First-principles data

Within MACE-MPA-0 (machine-learned potential), the orthorhombic TiNbGa2(110) surface [Pmmm] (slab thickness = 4.5 Å) is found to have a γ_surf of 1.5 J m⁻².